Simulation summary

MnNiSe₂O₈ (P-3m1) / r²SCAN+rVV10 (remark: not the ground state) / calculated largest eigenvalue gap in the neighborhood of the Fermi level 2.120 eV / calculated gap between the highest occupied and lowest unoccupied levels 2.120 eV
chalcopyrite silver aluminum diselenide, vanadium replacing Ag, 25% V / GGA-PBEsol / total spin magnetic moment of the cell 3.958 Bohr magnetons / maximum local spin moment 2.774 Bohr magnetons
Sr₂Cu₄GeP₃ (P-4m2), neutral Sr-site vacancy, 40-atom cell, from the pure elements / r²SCAN+SOC (remark: doubtful: it includes the strain energy of another functional's geometry) / formation energy E_f 3.8 eV
TiAl2 (P63/mmc), V substituting for Ti, 1 in 12 / r²SCAN+rVV10 / density of electronic states g(E) within roughly 0.4 eV on either side of the Fermi level 0.427 states/eV per atom
rhombohedral Bi2Se3 (R-3m), S substituting for Se (6-fold site), 1 in 21 / r²SCAN+D3(BJ)-ATM / substitutional energy -0.1 eV
dirubidium chromium tetrachloride (I4/mmm) / r²SCAN / density of electronic states g(E) within roughly 0.2 eV on either side of the Fermi level 0.115 states/eV per atom / spin polarization P close to the Fermi level 100 % / maximum local spin moment 3.648 Bohr magnetons; vs measured: ordered moment 3.8 μB (K2NiF4 type, for Cr, 4.3 K, neutron scattering)
ZnCd₂Hg₄STe₆ (Cm) / PET-MAD-S 1.6 (machine-learned potential) / volume per atom 33 Å³/atom
rock-salt gallium mononitride (Fm-3m), Pt replacing Ga, 1 in 27 / HSE (remark: doubtful: it includes the strain energy of another functional's geometry) / substitutional energy 3.4 eV
WMo₂S₆ (Cm), two-dimensional (2D) nanosheet, 2 layers / DFT-LDA (remark: doubtful) / ionization potential 5.7 eV
CsHg₂GaSe₄ (001) (I222), 4.6 Å film / SG4 (remark: doubtful: it includes the strain energy of another functional's geometry) / specific surface energy 0.1 J/m2
Cd₂Hg₂S₃Te (Pm), neutral antisite Cd on the Hg sublattice (next to 3 S and 1 Te), 32-atom cell / DFT-LDA (remark: doubtful: the k-points may have missed a band edge, or a crossing of bands) / calculated gap between the highest occupied and lowest unoccupied levels 0.175 eV
Pd₆CuSn₂ (P4₂/mnm) / GGA-PBEsol / density of electronic states g(E) within roughly 0.4 eV on either side of the Fermi level 0.400 states/eV per atom